Calculated properties

| Formula | Symmetry | Theory | Result |
|---|---|---|---|
| rhombohedral BaMgPdGa | R3m, No. 160 | DFT (r2SCAN) | reflectivity at 450 nm 26 %; reflectivity at 550 nm 60 %; reflectivity at 633 nm 62 %; reflectivity at 650 nm 62 % |
| BaSrCdAsP | Cmc21 | r2SCAN+rVV10 shifted to the HSE06 gap | long-wavelength limit of the optical refractive index n∞ 2.95; high-frequency relative permittivity 8.70; optical constant n at 589 nm 3.58; Δn (long-wavelength limit) 0.054; refractive-index anisotropy at 589 nm 0.274; direct absorption edge (α = 1 μm⁻¹) 1.62 eV |